Simulation summary

optB88-vdW//r2SCAN+rVV10 predicts that the reaction Hf(OtBu)4 → C16H35HfO4* + H* (by C-H scission; Hf(OtBu)4 = tetrakis(tert-butoxo)hafnium) at a full inhibitor layer of butanal (bound by butanal → C4H7O* + ½ H2; 4.0 per nm²) on clean (110) facet of W (simulation cell cross-section 1.48 nm²) (remark: not checked against measurements) has an apparent barrier (transition state vs. separated reactants) of 1.74 eV, a reaction barrier from the adsorbed state of 2.78 eV, an inhibitor-induced shift in transition-state energy (inhibited minus uninhibited surface, each at its best site) of 4.09 eV and a reaction energy with the products still adsorbed, referenced to the separated reactants of 0.99 eV.
r2SCAN+rVV10//rev-vdW-DF2 predicts that cyclo[CH$_{2}$CH$_{2}$CH$_{2}$CH$_{2}$CH]* → cyclo[CH$_{2}$CH$_{2}$CH$_{2}$CHCH]* + H* on Mo(111) (remark: not checked against measurements) has a reaction energy at infinite separation of the adsorbed species of -0.66 eV.
RPBE predicts that interstitial B at the Σ5 (310)[001] STGB in CaF2-type NiSi$_{2}$ (one impurity atom per 0.92 nm²) (remark: not checked against measurements) has a minimum segregation energy over all sites, referenced to an interstitial site in bulk NiSi$_{2}$ (negative = attractive) of -2.95 eV.
ωB97X-D3(BJ) gives gaseous Ru(C6H6)2⁺ (doublet, cation of: bis(benzene)ruthenium) a zero-point vibrational energy of 5.622 eV.
r2SCAN ΔSCF on r2SCAN+rVV10 geometries gives an F atom (bonded to Si of the surface; one of 2 alike) of reacted XeF2 (split into Xe (with no bond to the surface) and 2 × F (on Si)) on dimerized Si(100) (2×1) with a monolayer of H, one on each dimer atom (at a coverage of 0.85/nm²) (remark: its lab check passed, but had no case like this; other products may be lower) an E$_{B}$(F 1s) (adsorbate-free surface E$_{vac}$ = 0, calibrated to one experimental line) of 690.27 eV.
rev-vdW-DF2 gives Al(C$_{2}$H$_{5}$)F$_{2}$ adsorbed on the Al/Ni termination of NiAl(110) (remark: this method missed its lab check) an E$_{ad}$ (negative = bound) of -1.82 eV and a ΔE$_{form}$ (ref. Al(s), CH$_{4}$(g), HF(g), H$_{2}$(g)) of -3.08 eV.
r2SCAN meta-GGA gives ZrO$_{2}$:Y,Ce (antipolar Pbca, Y = 12.5% of cations, Ce = 6.25% of cations, compensating V_O = 3.12% of O sites) (unstressed, disorder represented by a single Zr$_{26}$Y$_{4}$Ce$_{2}$O$_{62}$ quasirandom cell) (remark: the antipolar phase is strongly distorted) a min(a$_{pc}$, b$_{pc}$, c$_{pc}$) of 5.127 Å, an intermediate axis length of the pseudocubic unit cell of 5.185 Å and a longest edge of the pseudocubic cell of 5.270 Å.
LC-ωPBE-D3(BJ)/SMD//B3LYP-D4 predicts that Si(CH$_{3}$)$_{2}$(OH)–OSiH$_{3}$ + HF·H$_{3}$O⁺ (aqueous Si–O cleavage, low-k OSG cluster model) (reactants plus 3 explicit H2O, preformed etchant complex conc. 1 M, direct non-adduct route) (remark: this method missed its lab check) has an effective activation Gibbs energy at 25 °C (maximum rise above the lowest preceding minimum, reactants included) of 84.4 kJ/mol and a log10 of the pseudo-first-order Eyring rate constant per bond in s⁻¹ at 25 °C and 1 mol/L preassociated etchant of -2.0.
ωB97M-V/SMD//B3LYP-D4 gives the third transition state for Ge–O bond cleavage in Ge(OH)$_{3}$-OGe(OH)$_{3}$ (GeO$_{2}$ cluster model) by HF in water (3 further explicit waters, etchant at 1 mol/L, associative path; at this point: Ge-O breaks) a Ge–O(leaving group) Wiberg bond index of 0.11, an IAO charge on the central Ge atom of 1.82 e and an IAO charge on the leaving O of -0.85 e.
r2SCAN-D4//ωB97X-D3(BJ) gives the loss of O⁻ from IrOF$_{3}$ on gas-phase electron attachment to leave neutral IrF$_{3}$ (remark: not checked against measurements) a thermodynamic energy threshold E$_{thr}$ at 0 K of 2.94 eV.
transition-state theory on CCSD(T)//PBE0-D3(BJ) predicts that the gas-phase reaction SeCl2 + H2O → SeCl(OH) + HCl (remark: not checked against measurements; the barrier from the reactants' complex may be much higher) has a log10 of the pseudo-first-order rate coefficient (s⁻¹) at 200 °C under 100 Pa of the co-reactant of -8.0, a log10 of the pseudo-first-order rate coefficient (s⁻¹) at 300 °C under 100 Pa of the co-reactant of -6.2 and a log10 of the pseudo-first-order rate coefficient (s⁻¹) at 400 °C under 100 Pa of the co-reactant of -4.9.
transition-state theory on ωB97M-V//r2SCAN+rVV10 predicts that the reaction HfI4 → HfI4* (between the inhibitors) at a full inhibitor layer of (dimethylamino)trimethylsilane (bound by SiMe3(NMe2) + H* → SiC3H9* + C2H7N; 2.5 per nm²), less one molecule per cell, on a-HfO$_{2}$ slab with 6.7 surface OH per nm² (10 Pa gas pressure, 1.19 nm² cell) (remark: not checked against measurements; a higher saddle may lie on the way; a lower path may exist; from a constrained structure, not a true saddle; one patch of a glass that a learned potential made; the top may be a constrained point on the way into the layer; with estimated vibrations) has a decadic logarithm of the rate coefficient in s⁻¹ for reaction out of the adsorbed state at 250 °C of 1.8.
r2SCAN+rVV10 predicts that one Sn atom on free-standing 1L 1H-MoS$_{2}$ with a 21.8°-misoriented 5-7 tilt boundary with Mo-Mo bonds (transition state for permeation through the layer) has an absolute out-of-plane displacement from the sheet mid-plane of 0.00 Å, a Bader effective charge of Sn, positive for electron loss of 0.72 e, a Hirshfeld moment on Sn of 0.02 μ_B, a net magnetic moment (spin) of 0 μ_B, a shortest tin–sulfur distance of 2.51 Å and a shortest tin–molybdenum distance of 2.52 Å.
ωB97M-V//ωB97X-D3(BJ) gives gaseous NbOF2 (name: difluorooxoniobium) a weight of Nb-centered 4d orbitals in the vertical-ionization hole orbital of 63 %, a weight of Nb-centered 5s orbitals in the vertical-ionization hole orbital of 22 %, a weight of O-centered 2p orbitals in the vertical-ionization hole orbital of 5 %, a weight of F-centered 2p orbitals in the vertical-ionization hole orbital of 4 %, a fraction of the orbital vacated by vertical ionization not spanned by the occupied free-atom shells of 6 % and an RMS radius of the vertically ionized orbital of 1.4 Å.
HSE06 (partly with r2SCAN force constants) + T-matrix and Boltzmann transport predicts that substitutional nitrogen on the oxygen site in alpha-Al$_{2}$O$_{3}$ in R$\bar{3}$c (neutral defect, S = 1/2, concentration 1 × 10²⁰ cm⁻³, directionally averaged) (remark: the same calculation in r2SCAN missed its lab check; leaves out scattering by the defect's spin or reorientation) has a reduction in lattice thermal conductivity at 300 K of 2.6 % and an increase in thermal resistivity at 300 K of 0.73 m K/kW.
r2SCAN+rVV10 gives the reaction O-H* + BMe3 → O-BMe2* + CH4 (first ligand exchange) on α-cristobalite SiO$_{2}$(101) surface with 4.9 single silanol groups/nm² (slab area 1.63 nm² per cell) a final length of the B-O bond formed in the reaction of 1.38 Å.
PBEsol on HSE06 geometries gives a complex of interstitial oxygen and interstitial oxygen in ordered Hf$_{0.5}$Zr$_{0.5}$O$_{2}$ in Pc (polar orthorhombic phase, Hf and Zr in alternate (001) planes, charge -1, spin 1/2, about C1 symmetry, nucleus: Hf with 8 O at 2.03 to 2.31 Å, 4.31 Å from the atom with the most spin) (remark: this charge is never the stable one) a spin density integrated over the atom's Voronoi cell of 0.019 electrons.
harmonic transition-state theory on RPBE//rev-vdW-DF2 gives *RuCl(CO) → *Ru(CO) + *Cl on RuAl(100) (Al-terminated) a decadic logarithm of the forward rate coefficient in s⁻¹ at 200 °C of 10.0, a decadic logarithm of the forward rate coefficient in s⁻¹ at 300 °C of 10.5, a decadic logarithm of the forward rate coefficient in s⁻¹ at 400 °C of 10.9 and a log10 of the reverse rate coefficient in s⁻¹ per surface site at 300 °C, for unit coverages of the reacting species of 7.3.
transition-state theory on ωB97M-V//r2SCAN+rVV10 predicts that H2O adsorbed on a full inhibitor layer of acetylacetone (enol) (bound by Hacac + OH* → C5H7O2* + H2O; 3.1 per nm²) on a-Ta$_{2}$O$_{5}$ slab with 4.7 surface OH per nm² (simulation cell cross-section 1.27 nm²) (remark: r2SCAN+rVV10 missed its lab check on layers' densities and losses; one patch of a glass that a learned potential made; the slab has a lower form) has a molecular desorption activation energy from the local Arrhenius slope at 250 °C of 0.41 eV, a common logarithm of k$_{des}$ in s⁻¹ for the molecularly adsorbed species leaving intact at 150 °C of 10.4, a common logarithm of k$_{des}$ in s⁻¹ for the molecularly adsorbed species leaving intact at 250 °C of 11.4, a common logarithm of k$_{des}$ in s⁻¹ for the molecularly adsorbed species leaving intact at 350 °C of 12.0 and a common logarithm of k$_{des}$ in s⁻¹ for the molecularly adsorbed species leaving intact at 450 °C of 12.5.
RPBE//r2SCAN+rVV10 gives the removal of one surface atom as GeI2(g) on Ge(111), with one H on each top Ge atom, after replacing 2.4 H per nm² by I (1.25 nm² cell) (remark: not checked against measurements; an upper bound) a minimum removal energy over the sites sampled, any ligands coming from the surface of 3.47 eV.
r2SCAN+rVV10 gives H adsorbed on clean TiN(100), coverage 22.4 nm⁻² (0.71 nm^2 surface supercell) (remark: a rebuilt layer, which a real surface needn't reach; from a provisional projection) a mean H-N ICOHP for added H bonded to 1 N of -8.85 eV and an average H–N ICOBI of added H atoms coordinated to 1 N of 0.84.
RPBE//PBE0-D3(BJ) predicts that the gas-phase reaction Mo(acac)3 → Mo(acac)2 + acac (acac: acetylacetonate) (remark: not checked against measurements) has a ΔH$_{rxn}$ at 298 K of 333.2 kJ/mol.
PBE0-D3(BJ) on r2SCAN+rVV10 geometries predicts that the reaction Si-C + NH3 → Si-NH2 + H-C of one molecule with one Si-C bond in a-SiC:H with 42 at.% H (modeled as Si$_{40}$C$_{44}$H$_{60}$) (at a representative 1.9 Å Si–C bond, with the attacked Si coordinated by 4 C, and the leaving C by 2 H and 2 Si at 106°, 108° and 109° to that bond) (remark: the same calculation in r2SCAN+rVV10 missed its lab check on reaction energies; the glass is a bond-switching model) has an energy of reaction from the separated gas molecule and glass, negative when energetically favored of 1.73 eV.
DFT (PBEsol) predicts that an isolated Ru adatom on a monolayer of Au grown pseudomorphically on Ru(0001) (remark: the same calculation in r2SCAN+rVV10 missed its lab check on metal adatoms; the added element's arrangement is assumed) has an atomic adsorption energy with respect to the isolated atom (negative means binding) of -3.161 eV.